amorphous Si3N4 with 4.3×10¹⁴ cm⁻² NH2 and 4.3×10¹⁴ cm⁻² NH, dicarbonyl(methylcyclopentadienyl)(nitrosyl)molybdenum adsorbed on a full inhibitor layer of acetylacetone (enol) (bound by Hacac + NH2* → C5H7O2* + NH3; 3.4 per nm²), lateral cell area: 1.16 nm² by transition-state theory on HSE06-D3(BJ)//r2SCAN+rVV10 (remark: not checked against measurements; one patch of a glass that a learned potential made; the slab has a lower form; with estimated vibrations) -> molecular desorption activation energy from the local Arrhenius slope at 250 °C 0.53 eV, base-10 logarithm of the rate constant for desorption of the intact molecule in s⁻¹ at 150 °C 11.5, base-10 logarithm of the rate constant for desorption of the intact molecule in s⁻¹ at 250 °C 12.7
amorphous HfO2 with 6.7 OH per nm², (cyclopentadienyl)tris(dimethylamido)hafnium adsorbed on a full inhibitor layer of ethanethiol (bound by EtSH + OH* → C2H5S* + H2O; 3.3 per nm²), 1.19 nm² cell by transition-state theory on optB88-vdW//r2SCAN+rVV10 (remark: not checked against measurements; one patch of a glass that a learned potential made; with estimated vibrations) -> molecular desorption activation energy from the local Arrhenius slope at 250 °C 1.03 eV, base-10 logarithm of the rate constant for desorption of the intact molecule in s⁻¹ at 150 °C 6.8, base-10 logarithm of the rate constant for desorption of the intact molecule in s⁻¹ at 250 °C 9.2, base-10 logarithm of the rate constant for desorption of the intact molecule in s⁻¹ at 350 °C 10.8
clean TiN(100), dicarbonyl(methylcyclopentadienyl)(nitrosyl)molybdenum adsorbed, lateral cell area: 1.16 nm² by transition-state theory on rev-vdW-DF2//r2SCAN+rVV10 (remark: not checked against measurements) -> molecular desorption activation energy from the local Arrhenius slope at 250 °C 2.23 eV, base-10 logarithm of the rate constant for desorption of the intact molecule in s⁻¹ at 150 °C -6.1, base-10 logarithm of the rate constant for desorption of the intact molecule in s⁻¹ at 250 °C -0.9, base-10 logarithm of the rate constant for desorption of the intact molecule in s⁻¹ at 350 °C 2.5, base-10 logarithm of the rate constant for desorption of the intact molecule in s⁻¹ at 450 °C 5.0
methylated amorphous SiO2 with 2.8 × 10¹⁴ Si-CH3/cm² and 1.4 × 10¹⁴ OH/cm² (SiOCH model), bis(ethylcyclopentadienyl)ruthenium adsorbed on a full inhibitor layer of (dimethylamino)dimethyl(octyl)silane (bound by SiMe2(nOct)(NMe2) + H* → SiC10H23* + C2H7N; 0.7 per nm²), lateral cell area: 1.45 nm² by transition-state theory on optB88-vdW//r2SCAN+rVV10 (remark: not checked against measurements; one patch of a glass that a learned potential made; the slab may have a lower form; with estimated vibrations) -> molecular desorption activation energy from the local Arrhenius slope at 250 °C 0.81 eV, base-10 logarithm of the rate constant for desorption of the intact molecule in s⁻¹ at 150 °C 8.5, base-10 logarithm of the rate constant for desorption of the intact molecule in s⁻¹ at 250 °C 10.4, base-10 logarithm of the rate constant for desorption of the intact molecule in s⁻¹ at 350 °C 11.6